DFT results

compound, system, theory, "distance from the Bi atom to its nearest neighbour, Se (charge +3) [Å]", displacement of the Bi atom from the lattice site (charge +3) [Å], "distance from the Bi atom to its nearest neighbour, Cd (charge +1) [Å]", displacement of the Bi atom from the lattice site (charge +1) [Å], "distance from the Bi atom to its nearest neighbour, Cd (charge 0) [Å]", displacement of the Bi atom from the lattice site (charge 0) [Å]
hexagonal cadmium selenide, Bi_Se, HSE06, 2.76, 2.33, 2.85, 0.06, 2.79, 0.07